Calculated properties

HgCu2GeS3Se (Cm) was studied in PET-MAD-S 1.6 (machine-learned potential), where its enthalpy of formation equals -0.4 eV atom⁻¹.
calcium silver telluride (CaAg2Te2) (P-3m1) was studied in WC, where its enthalpy of formation equals -0.6 eV atom⁻¹.
CdAg2GeS2TeSe (P1) was studied in MS2 (remark: doubtful: it includes the strain energy of another functional's geometry), where its enthalpy of formation equals -0.2 eV atom⁻¹.
Within MS0, ScNa2SbTe4 (P2/m) is found to have an enthalpy of formation of -0.9 eV atom⁻¹.
Within AM05, intermetallic Nb2Pd (I4/mcm) (remark: doubtful: it includes the strain energy of another functional's geometry) is found to have an enthalpy of formation of -0.1 eV atom⁻¹.
Within PET-OMAD-S (machine-learned potential), cesium mercury tin selenide (Cs2HgSnSe4) (I-4) is found to have an enthalpy of formation of -0.7 eV atom⁻¹.
Within GGA-PBEsol, intermetallic YNi4Sn (Cmmm) is found to have an enthalpy of formation of -0.4 eV atom⁻¹.
Within r2SCAN meta-GGA, Tl3Ga3S3Te2Se (P31m) (remark: doubtful: it includes the strain energy of another functional's geometry) is found to have an enthalpy of formation of -0.3 eV atom⁻¹.
CaCuMgSi2 (I-4m2) was studied in r2SCAN meta-GGA, where its enthalpy of formation equals -0.4 eV atom⁻¹.
Within r2SCAN+rVV10, cesium rubidium telluride (CsRbTe) (F-43m) is found to have an enthalpy of formation of -1.2 eV atom⁻¹.
Within GGA-PBEsol, ordered Mg0.25Cd0.5Zn0.25Te (Cm) is found to have an enthalpy of formation of -0.5 eV atom⁻¹.
Experimentally, Na2S (Fm-3m) has a formation enthalpy of -89.8 kcal/mol (291 K). Within MACE-MPA-0+D3(BJ) (machine-learned potential), sodium sulfide (Na2S) (P4_2/mnm) is found to have an enthalpy of formation of -1.0 eV atom⁻¹.